DFT results

Crystal & Symmetry & Case & Theory & Remark & Result \\
\hline
Cu$_{2}$ZnSiS$_{2}$Se$_{2}$ & Fmm2 & P = 8 GPa & DFT (LDA) & - & harmonic average of the effective mass of holes over crystal directions 0.404 m_0 \\
C$_{20}$H$_{10}$N$_{2}$ & P-1 & P = 4.5 GPa & non-SCC DFTB+LJ (tight binding) & doubtful & harmonic average of the effective mass of holes over crystal directions 4.854 m_0 \\
Ba$_{2}$CaAs$_{2}$ & Cmc2$_{1}$ & - & DFT-PBEsol & - & harmonic average of the effective mass of holes over crystal directions 0.450 m_0 \\
C$_{18}$H$_{4}$Cl$_{4}$As$_{4}$S$_{4}$ & P-1 & - & r²SCAN+D3(BJ) & doubtful: the cells may differ in a second way, such as a distortion that only some of them made, so their differences needn't come from the stated change & harmonic average of the effective mass of holes over crystal directions 2.415 m_0 \\
Ga$_{2}$AlSb$_{2}$P & Imm2 & - & DFT-PBEsol & - & harmonic average of the effective mass of holes over crystal directions 0.126 m_0; polycrystalline shear modulus in the Voigt-Reuss-Hill approximation 35.59 GPa; isotropic Young's modulus in the Voigt–Reuss–Hill (VRH) scheme 89.55 GPa; Poisson's ratio (Hill) 0.258; Vickers hardness predicted by an empirical model 5.374 GPa \\
C$_{7}$H$_{5}$IO$_{2}$ & P2$_{1}$ & - & DFT (LDA) & - & harmonic average of the effective mass of holes over crystal directions 1.849 m_0 \\
ordered In$_{0.5}$Al$_{0.5}$Te & Cm & - & SCAN & - & harmonic average of the effective mass of holes over crystal directions 0.530 m_0 \\
Tl$_{2}$BaPb$_{2}$Te$_{4}$ & C2/m & - & AM05 & - & harmonic average of the effective mass of holes over crystal directions 0.237 m_0 \\
C$_{8}$H$_{2}$Cl$_{4}$O$_{4}$ & C2/m & P = 3 GPa & r²SCAN+D3(BJ) & - & harmonic average of the effective mass of holes over crystal directions 2.755 m_0 \\
wurtzite-stannite Cu$_{2}$CdSiSe$_{4}$ & - & - & DFT-PBEsol & - & harmonic average of the effective mass of holes over crystal directions 0.212 m_0; median energy of optical transitions 3.994 eV \\
Rb2GeClBr5 & I4mm & +0.8% biaxial strain in the (001) plane & PBEsol+D3 & doubtful & harmonic average of the effective mass of holes over crystal directions 1.305 m_0 \\
Be$_{2}$Mg$_{3}$Se$_{2}$Te$_{3}$ & R3m & - & DFT (r2SCAN) & - & harmonic average of the effective mass of holes over crystal directions 0.497 m_0 \\